DFT results

bare (110) face of tungsten, reaction Mo(NtBu)2(NMe2)2 → Mo(NtBu)2(NMe2)* + NMe2* (Mo(NtBu)2(NMe2)2 = bis(tert-butylimido)bis(dimethylamido)molybdenum) at a full inhibitor layer of (dimethylamino)trimethylsilane (bound by SiMe3(NMe2) → SiC5H14N* + ½ H2; 2.0 per nm²), less one molecule per cell,, cell footprint 1.48 nm² by rev-vdW-DF2//r²SCAN+rVV10 (remark: not checked against measurements; an unconfirmed saddle; the inhibitors move aside, over an unknown barrier) → energy of the transition state with respect to the separated reactants -2.46 eV, surface reaction barrier starting from the adsorbed state 0.32 eV, transition-state energy difference between the inhibited and uninhibited surfaces (inhibited − uninhibited, each at its best site) 2.29 eV
Si2N2O (amorphous), reaction Si-N + HBr → Si-Br + H-N of one molecule with one Si-N bond, for one typical Si–N bond of length 1.75 Å, Si bound to 2 O and 2 N, departing N bound to 3 Si, Si–N–Si angles of 131° and 132° to this bond by rev-vdW-DF2 on r²SCAN+rVV10 geometries (remark: barely checked against measurements; a learned potential made the glass; probably about 0.2 eV too low, to judge by coupled cluster on molecules) → transition-state energy relative to the gas-phase molecule and pristine glass 2.83 eV, E_a (from the molecule's lowest state next to the bond) 1.41 eV
a-SiO2 (4.1 OH/nm²), reaction O-H* + MoO2Cl2 → O-MoO2Cl* + HCl at a full inhibitor layer of pinacolborane (bound by HBpin + H* → BC6H12O2* + H2; 2.8 per nm²), less one molecule per cell,, cell footprint 1.45 nm² by HSE06-D3(BJ)//r²SCAN+rVV10 (remark: not checked against measurements; one patch of a glass that a learned potential made; the slab has a lower form) → energy of the transition state with respect to the separated reactants 0.04 eV, surface reaction barrier starting from the adsorbed state 0.81 eV, ΔE_rxn (separated reactants → adsorbed products) -0.28 eV, net reaction energy with reactants and products at infinite separation 0.13 eV
bare (110) face of molybdenum, reaction [C4H7O]* + Hf(NMe2)4 → NMe2* + [C4H7O]Hf(NMe2)3* (Hf(NMe2)4 = tetrakis(dimethylamido)hafnium) at a full inhibitor layer of butanal (bound by butanal → C4H7O* + ½ H2; 5.9 per nm²), cell footprint 1.54 nm² by optB88-vdW//r²SCAN+rVV10 (remark: not checked against measurements; from a constrained structure, not a true saddle) → energy of the transition state with respect to the separated reactants 4.83 eV, surface reaction barrier starting from the adsorbed state 5.60 eV
model native oxide of Cu: Cu2O(100), bridging OH coverage 5.6 per nm², reaction O-[C3H9Si]* + HfCl4 → O-HfCl3* + [C3H9Si]Cl at a full inhibitor layer of (dimethylamino)trimethylsilane (bound by SiMe3(NMe2) + H* → SiC3H9* + C2H7N; 2.8 per nm²), less one molecule per cell,, cell footprint 1.43 nm² by HSE06-D3(BJ)//r²SCAN+rVV10 (remark: not checked against measurements) → energy of the transition state with respect to the separated reactants 0.58 eV, surface reaction barrier starting from the adsorbed state 2.29 eV, ΔE_rxn (separated reactants → adsorbed products) -0.44 eV, net reaction energy with reactants and products at infinite separation -0.04 eV
a-Al2O3 (7.2 OH/nm²), reaction [C6H6N]* + Mo(CO)6 → [C6H6N]Mo(CO)5* + CO at a full inhibitor layer of aniline (bound by aniline + OH* → C6H6N* + H2O; 4.5 per nm²), cell footprint 1.11 nm² by HSE06-D3(BJ)//r²SCAN+rVV10 (remark: not checked against measurements; from a constrained structure, not a true saddle; one patch of a glass that a learned potential made; the slab has a lower form) → energy of the transition state with respect to the separated reactants 5.99 eV, surface reaction barrier starting from the adsorbed state 6.38 eV
amorphous HfO2 with 6.7 OH per nm², reaction [C2H3O2]* + HfCp2Me2 → Me* + [C2H3O2]Hf(C5H5)2Me* (HfCp2Me2 = bis(cyclopentadienyl)dimethylhafnium) at a full inhibitor layer of acetic acid (bound by AcOH + OH* → C2H3O2* + H2O; 6.7 per nm²), less one molecule per cell,, 1.19 nm² cell by r²SCAN+rVV10 (remark: not checked against measurements; an unconfirmed saddle; one patch of a glass that a learned potential made) → energy of the transition state with respect to the separated reactants 0.82 eV, surface reaction barrier starting from the adsorbed state 1.55 eV
Si(111), with one H on each top Si atom, etch step (*Si)SiI3 + I(g) → *Si• + SiI4(g) (I• breaking the last Si-Si back bond), 1.15 nm² cell by HSE06-D3(BJ)//r²SCAN+rVV10 (remark: this method missed its lab check on barriers; a lower path may exist; its electronic state is in doubt; semilocal DFT tends to lower or remove radicals' barriers; without the halogen atom's spin-orbit coupling) → E_TS − E_separated reactants 0.73 eV
bare (0001) face of ruthenium, reaction Ru(EtCp)(dmpd) → C14H19Ru* + H* (by C-H scission; Ru(EtCp)(dmpd) = (2,4-dimethylpentadienyl)(ethylcyclopentadienyl)ruthenium) at a full inhibitor layer of butanethiol (bound by BuSH → C4H9S* + ½ H2; 5.7 per nm²), cell footprint 1.57 nm² by optB88-vdW//r²SCAN+rVV10 (remark: not checked against measurements; a surface atom is drawn up, over an unknown barrier; from a constrained structure, not a true saddle) → energy of the transition state with respect to the separated reactants 4.54 eV, surface reaction barrier starting from the adsorbed state 5.24 eV, transition-state energy difference between the inhibited and uninhibited surfaces (inhibited − uninhibited, each at its best site) 5.58 eV
hybrid organosilica glass (SiCOH) with CH2 substituted for one in four bridging oxygens (simulation cell Si32C16O48H32), reaction Si-O + NH3 → Si-NH2 + H-O of one molecule with one Si-O bond, one representative site, d(Si–O) = 1.62 Å, ∠Si–O–Si = 144°, attacked Si bound to 4 O, leaving O to 2 Si by rev-vdW-DF2 on r²SCAN+rVV10 geometries (remark: barely checked against measurements; the glass is a bond-switching model; probably about 0.2 eV too low, to judge by coupled cluster on molecules) → transition-state energy relative to the gas-phase molecule and pristine glass 1.92 eV, E_a (from the molecule's lowest state next to the bond) 1.97 eV
bare (111) face of copper, reaction Hf(NO3)4 → HfN4O12* (with its ring open) at a full inhibitor layer of acetic acid (bound by AcOH → C2H3O2* + ½ H2; 6.7 per nm²), less one molecule per cell,, cell footprint 1.48 nm² by r²SCAN+rVV10 (remark: not checked against measurements; the inhibitors move aside, over an unknown barrier; the top may be a constrained point on the way into the layer) → energy of the transition state with respect to the separated reactants -0.78 eV, surface reaction barrier starting from the adsorbed state 0.09 eV
TiN(111), with a full layer of O in the places of the next N, and H on one O in three, carrying the product of O-H* + RuO4 → O* and (RuO4·H)*, reaction RuO3(OH)* + H2 → RuHO3* + H2O, cell footprint 0.93 nm² by RPBE//r²SCAN+rVV10 (remark: not checked against measurements; a higher saddle may lie on the way; the reference surface relaxed to a lower form) → energy of the transition state with respect to the separated reactants 0.66 eV
a-SiN:H ([H] = 20 at.%, cell composition Si44N62H26), reaction Si-H + NH3 → Si-NH2 + H2 of one molecule with one Si-H bond, one 1.48 Å bond taken as typical, bond lengths at the attacked Si: 1.48 Å to H and 1.71, 1.75, 1.75 Å to N, outgoing H attached to 1 Si by r²SCAN+rVV10 (remark: barely checked against measurements; the glass is a bond-switching model; probably about 0.2 eV too low, to judge by coupled cluster on molecules; the highest of 2 saddles) → transition-state energy relative to the gas-phase molecule and pristine glass 1.86 eV, E_a (from the molecule's lowest state next to the bond) 1.98 eV
amorphous Si3N4 with 4.3 NH2 and 4.3 NH per nm², reaction [C2H3O2]* + Mo(NtBu)2(NMe2)2 → NMe2* + [C2H3O2]Mo(NtBu)2(NMe2) (Mo(NtBu)2(NMe2)2 = bis(tert-butylimido)bis(dimethylamido)molybdenum) at a full inhibitor layer of acetic acid (bound by AcOH + NH2* → C2H3O2* + NH3; 4.3 per nm²), 1.16 nm² cell by optB88-vdW//r²SCAN+rVV10 (remark: not checked against measurements; an unconfirmed saddle; its edge-sharing tetrahedra may be unusually reactive; one patch of a glass that a learned potential made; other bonds change too; the slab has a lower form) → energy of the transition state with respect to the separated reactants 1.07 eV
a-Ta2O5 (4.7 OH/nm²), reaction O-H* + Ru(EtCp)2 → O-Ru(EtCp)* + EtCpH (Ru(EtCp)2 = bis(ethylcyclopentadienyl)ruthenium) at a full inhibitor layer of trimethoxy(propyl)silane (bound by Si(nPr)(OMe)3 + H* → SiC5H13O2* + CH4O; 1.6 per nm²), less one molecule per cell,, cell footprint 1.27 nm² by rev-vdW-DF2//r²SCAN+rVV10 (remark: not checked against measurements; from a constrained structure, not a true saddle; one patch of a glass that a learned potential made; the slab has a lower form) → energy of the transition state with respect to the separated reactants -0.06 eV, surface reaction barrier starting from the adsorbed state 0.95 eV, transition-state energy difference between the inhibited and uninhibited surfaces (inhibited − uninhibited, each at its best site) -0.34 eV
bare (0001) face of cobalt, reaction Ru(EtCp)2 → Ru(EtCp)* + EtCp* (Ru(EtCp)2 = bis(ethylcyclopentadienyl)ruthenium) at a full inhibitor layer of butanal (bound by butanal → C4H7O* + ½ H2; 6.1 per nm²), cell footprint 1.47 nm² by r²SCAN+rVV10 (remark: not checked against measurements; a structure isn't fully relaxed; a surface atom is drawn up, over an unknown barrier; the top may be a constrained point on the way into the layer) → energy of the transition state with respect to the separated reactants 4.68 eV, transition-state energy difference between the inhibited and uninhibited surfaces (inhibited − uninhibited, each at its best site) 5.29 eV